1. CsNb4Br11 [Pmma], substitutional Te impurity at the Br site, site 4j at 0.09 0.5 0.22: r²SCAN+rVV10 with HSE06 band edges ZPL position for hole capture by a center of charge -1 0.92 eV, E_rel (h⁺ capture at q = -1) 0.28 eV, mean energy of the phonons coupled to hole capture by a centre of charge -1 20 meV, HR factor S, lower limit (h⁺ capture, charge state -1) 14.0, crossing-point barrier for nonradiative multiphonon hole capture by the center in charge state -1 0.37 eV, emission peak energy for radiative hole capture in charge state -1 0.64 eV
2. Ca0.9Sr0.1Ni4O8 [R-3m], randomly mixed alloy: r²SCAN+U volume per atom 12.0 Å³/atom
3. CaCuP2O7 [P21/c], neutral P vacancy defect, site 4e at 0.33 0.2 0.01, P-rich: r2SCAN formation energy E_f 11.27 eV
4. PbBeF4 (lead fluoroberyllate) [Pnma], (100) surface, terminated by Pb over F, from the bulk band edges: r²SCAN+rVV10 electron affinity χ 0.74 eV
5. BaSrMnWO6 [F-43m], (111) surface, terminated by a half-occupied layer of Mn over SrO3, from the bulk band edges: HSE06 E_vac − E_VBM 4.12 eV
6. Ba4Nb2O9 [P63/m], substitutional K impurity at the Ba site, site 4f at 1/3 2/3 0.14: r²SCAN with HSE06 band edges (remark: further charges may be stable) ZPL (e⁻ capture at q = 0) 4.11 eV, relaxation energy for electron capture in charge state 0 1.53 eV, average phonon energy ⟨ħω⟩ for electron trapping at a defect of charge 0 49 meV, classical nonradiative multiphonon (NMP) barrier for electron capture in charge state 0 1.09 eV, photoluminescence peak energy for radiative recombination of a conduction-band electron with the defect in charge state 0 2.58 eV, emission FWHM at 300 K for electron capture in charge state 0 0.75 eV
7. β-gallium oxide, diffusion of interstitial C, q = 0: r2SCAN migration energy (Em) parallel to [0 1 0] 1.81 eV, activation barrier for migration along the (2 0 -1) plane (upper bound) 2.32 eV, activation barrier for 3D migration (upper bound) 2.46 eV
8. β-silicon nitride [P63/m], pair made of a substitutional P impurity at the Si site and a substitutional B impurity at the Si site: HSE06 transition level ε(1+/0) measured from the VBM 0.31 eV, transition level ε(1+/0) measured down from the CBM 5.47 eV, transition level ε(0/2−) measured from the VBM 4.43 eV, transition level ε(0/2−) measured down from the CBM 1.35 eV